Simulation summary

[PBEsol] SrAuSi (P63/mmc): bulk modulus = 69 GPa
[PBEsol] ordered InSb0.25As0.75 (Pm-3m): bulk modulus = 67 GPa
[PBEsol] NbZr2C2N (I4/mmm): bulk modulus = 266 GPa
[PBEsol] Nb5Hf (Cmmm): bulk modulus = 165 GPa
[MACE-MPA-0 (machine-learned potential)] Al2Cu3Ni2 (C2/m): bulk modulus = 143 GPa
[HSE06] Li2Ni3Ba (P6/mmm): bulk modulus = 56 GPa
[HSE06] Cd5SnS5Te (P3m1): bulk modulus = 68 GPa
[PET-OMat-S (machine-learned potential)] ordered Ba0.5Ca0.5MgIn (P-3m1): bulk modulus = 27 GPa
[PET-OMat-S (machine-learned potential)] MgGa2Te4 (I-4): bulk modulus = 25 GPa
[PBEsol] Pb3SnSSe3 (Pmm2): bulk modulus = 51 GPa
[MACE-MPA-0 (machine-learned potential)] RuCrVTa (P4mm): bulk modulus = 252 GPa
[PBEsol] NbLa2AsO8 (I-4m2): bulk modulus = 115 GPa
[PBEsol] ZnCs4P2 (R-3m): bulk modulus = 15 GPa
[PBEsol] Pb2SiGe2C (P3m1): bulk modulus = 61 GPa
[PET-OMat-S (machine-learned potential)] GaAgSc (P-6m2): bulk modulus = 83 GPa
[PBEsol] V4MoW3 (Fmmm): bulk modulus = 254 GPa
[PET-OMat-S (machine-learned potential)] Au4Ag2Mg3Ca3 (Cm): bulk modulus = 40 GPa
[PBEsol] Ru7Nb (Fmm2): bulk modulus = 320 GPa
[PBEsol] Y3Fe2Zn (P4/mmm) (remark: doubtful: it relaxed to a cell whose proportions differ from the given one's by over 8%): bulk modulus = 68 GPa
[PET-MAD-S 1.6 (machine-learned potential)] CsRbS (F-43m): bulk modulus = 16 GPa
[MACE-MPA-0 (machine-learned potential)] Zn2Ag4Ca (I4/mmm): bulk modulus = 61 GPa
[PBEsol] Al2TeSSe (Cc): bulk modulus = 24 GPa
[PBEsol] LiKTe (P6_3/mmc): bulk modulus = 20 GPa
[MACE-MPA-0 (machine-learned potential)] YLiSTe (P3m1): bulk modulus = 37 GPa
[PBEsol] Ga2B4N3P3 (C222): bulk modulus = 188 GPa
[PET-OMAD-S (machine-learned potential)] lead thiosilicate (Ama2): bulk modulus = 35 GPa
[PBEsol] GaAg2BSe4 (I-4): bulk modulus = 70 GPa
[PBEsol] AgNi5 (P4/mmm): bulk modulus = 198 GPa
[PET-OMat-S (machine-learned potential)] ordered Rb0.5Na0.5MgAs (P4mm): bulk modulus = 18 GPa
[PET-OMAD-S (machine-learned potential)] ScPt2Sn (I4/mmm): bulk modulus = 148 GPa
[PBEsol] CuGaGe2O6 (R3): bulk modulus = 177 GPa
[SOGGA] HfMo3N4 (Pm-3m): bulk modulus = 347 GPa